We ran HSE06 on aluminum-site gallium (next to 11 Al and 1 Ge) in Al8 Ge1 in I4/mmm, tetragonal (site fraction 1/24) and found that its density of states within about 0.4 eV of the Fermi level is 0.336 states/eV per atom.
We ran LAK on B1 Hf2 Ir6 in Fm-3m, cubic and found that its density of states within about 0.4 eV of the Fermi level is 0.333 states/eV per atom.
When Al1 Co2 Cu2 in I4/mmm, tetragonal is calculated with LDA, the lowest optical phonon at the zone centre (negative if imaginary) is 174.0 cm⁻¹.
When a (11-20)-oriented surface of Ta2N (ditantalum nitride) in P-31m, trigonal (d_slab = 5.3 Å) is calculated with r2SCAN, the mean distance to the nearest neighbour is 2.075 Å, the distance between the film's outermost nuclei is 3.985 Å and the shortest distance between two atoms is 2.038 Å.
We ran r2SCAN on C1 Ga1 Nb1 Ti1 in P-6m2, hexagonal and found that its density of states within about 0.4 eV of the Fermi level is 0.312 states/eV per atom.
We ran WC on a Ca1 Sn2 Zn2(100) slab in I4/mmm, tetragonal (d_slab = 6.7 Å) (remark: doubtful: it includes the strain energy of another functional's geometry) and found that its surface energy is 0.8 J/m2.
When Cl4 Mg4 Se1 Te1 in C2/m, monoclinic is calculated with r2SCAN+D4, the mean electron effective mass is 0.45 m_e.
We ran LDA on a neutral sulfur antisite on the lead site (site 1 of 3) in Cd3 Pb3 S5 Se1 in P1, triclinic (24-atom simulation cell, with respect to the elemental phases) (remark: doubtful: it includes the strain energy of another functional's geometry) and found that its formation energy is 1.8 eV.
When a Mg2 Y1(001) slab in I41/amd, tetragonal (d_slab = 20.6 Å) is calculated with r2SCAN, the density of states within about 0.2 eV of the Fermi level is 0.974 states/eV per atom.
We ran LDA on an Ir1 O4 Rb4(100) slab in I4/m, tetragonal (d_slab = 12.2 Å) (remark: not the ground state) and found that its ionization energy is 1.1 eV.
We ran MACE-MPA-0 (machine-learned potential) on Mo2 Ti1 in I4/mmm, tetragonal and found that its volume is 16 Å³/atom.
We ran PBEsol+D3 on a two-dimensional crystal of alpha-magnesium chloride in R-3m, rhombohedral (thickness of 2 layers) and found that its mean electron effective mass is 0.37 m_e.
We ran HSE06 on Al1 In1 Se2 in Cc, monoclinic and found that its mean electron effective mass is 0.25 m_e.
We ran r2SCAN on Li2SiGe3As6 in P1 and found that its formation energy is -0.2 eV/atom.
We ran r2SCAN on an Au1 W1(110) slab in Pm-3m, cubic (d_slab = 18.1 Å) and found that its density of states within about 0.2 eV of the Fermi level is 0.978 states/eV per atom.
We ran HSE06 on BaPd4SnP2 in P4/mmm and found that its density of states within about 0.4 eV of the Fermi level is 0.445 states/eV per atom.
When oxygen-site sulfur (site 2 of 3) in Sr2SnO4 (strontium orthostannate) in P42/ncm, tetragonal (site fraction 1/16) is calculated with PBEsol, the substitution energy is 3.6 eV.
We ran HSE06 on platinum-site gold (next to 1 Al, 7 Pt and 4 Zn) in Al1 Pt5 Zn2 in Pbam, orthorhombic (site fraction 1/20) and found that its substitution energy is 0.5 eV.
We ran r2SCAN on Ti3Te in Pm-3n and found that its bulk modulus is 125 GPa.
When a neutral phosphorus vacancy (site 6 of 7) in Al1 As1 In7 P7 in Pm, monoclinic (32-atom simulation cell) is calculated with r2SCAN, the calculated gap between filled and empty levels is 0.000 eV.
When Ir1 La2 Pd1 in P4/mmm, tetragonal is calculated with PBEsol, the elastic constant C13 is 72.29 GPa, the elastic constant C33 is 129.9 GPa, the elastic constant C44 is 15.70 GPa, the Poisson's ratio (Hill average) is 0.401, the longitudinal speed of sound in a polycrystal is 3.368 km/s and the transverse speed of sound in a polycrystal is 1.369 km/s.
We ran r2SCAN on the (11-20) surface of PbSnSSe in R3m (4.2 Å film) (remark: doubtful: the cells may differ in a second way, such as a distortion that only some of them made, so their differences needn't come from the stated change) and found that its ionization energy is 4.8 eV.
We ran r2SCAN on Sb substituting for Sn in SnPtS2Se2 in C2 (1 in 4) and found that its calculated gap between filled and empty levels is 0.000 eV.
We ran r2SCAN on the neutral oxygen self-interstitial in Ir1 K1 Li6 O6 in R-3m, rhombohedral (28-atom simulation cell) and found that its largest shift of a host atom is 0.959 Å.
When In substituting for Pd in Pt2Pd4B in Fddd (1 in 16) is calculated with r2SCAN, the density of states within about 0.4 eV of the Fermi level is 0.684 states/eV per atom.
When a neutral palladium vacancy in Cu1 In1 Pd1 Rh1 in F-43m, cubic (32-atom simulation cell) is calculated with r2SCAN, the density of states within about 0.4 eV of the Fermi level is 0.347 states/eV per atom.
We ran LDA on Cu1 Pd1 Sr2 in Cm, monoclinic (remark: doubtful: it includes the strain energy of another functional's geometry) and found that its energy of mixing from SrCu and SrPd in the R-3m structure is -61.14 meV/atom.
When barium-site rubidium in Ba1 Pt1 Zn1 in P63/mmc, hexagonal (site fraction 1/8) is calculated with vdW-DF3-opt1 (remark: doubtful), the density of states within about 0.4 eV of the Fermi level is 0.338 states/eV per atom.
When a neutral silicon vacancy in Ir1 Si1 Ti1 in Pnma, orthorhombic (24-atom simulation cell, with respect to the elemental phases) is calculated with mBEEF (remark: doubtful: it includes the strain energy of another functional's geometry), the formation energy is 3.3 eV.
When a Ga2 In1 Ni2(10-10) slab in P-3m1, trigonal (d_slab = 11.0 Å) is calculated with r2SCAN, the work function is 4.8 eV.
We ran LDA on Ag8 Al1 in I4/mmm, tetragonal and found that its density of states within about 0.4 eV of the Fermi level is 0.288 states/eV per atom.
When copper-site cadmium in Cu1 In2 P1 Se2 in I-4m2, tetragonal (site fraction 1/5) is calculated with PBEsol, the calculated gap between filled and empty levels is 0.000 eV.